First-principles data

Q: What does DFT (r2SCAN) give for Cd3ZnSTe3 (space group R3m) (+1.5% biaxial strain in the (11-20) plane)?
A: The E(ε) − E(0) is 3.432 meV per atom and the direction-averaged in-plane stress σip (positive for tension) is 1.175 GPa.

Q: What does DFT (r2SCAN) give for Cr7Ge (space group Pm-3)?
A: The density of states within about 0.2 eV of the Fermi energy is 0.762 states/eV per atom.

Task: estimate the DFT-PBEsol result for AlB2P2As (space group I-4m2) (remark: doubtful).
Answer: static dielectric constant ε0 11.1

Q: What does HISS give for tetragonal yttrium dicarbide (-1% biaxial strain in the (001) plane)?
A: The lowest zone-center optical phonon frequency (negative if imaginary) is 355.8 cm^-1.

Task: estimate the DFT (r2SCAN) result for ZrVC (space group C2/m) (on the lattice of ZrTiC).
Answer: density of states within about 0.2 eV of the Fermi energy 0.819 states/eV per atom, direction-averaged Drude plasma frequency 2.649 eV and product of resistivity and electron mean free path, averaged over directions 17.48 10⁻¹⁶ Ω m²

Task: estimate the MACE-MPA-0 (machine-learned potential) result for TiVMoRu (space group F-43m).
Answer: vL (polycrystal) 6.492 km/s, vt (polycrystal) 3.291 km/s and elastic Debye temperature θD 450.3 K

Q: What does WC give for NiPd2Zn (space group Fm-3m) (on the lattice of NiAu2Zn)?
A: The total magnetic moment per atom is 0.16 μB/atom.

Q: What does PET-OMAD-S (machine-learned potential) give for In2Ga2P3Sb (space group Cmm2)?
A: The incompressibility is 62 GPa.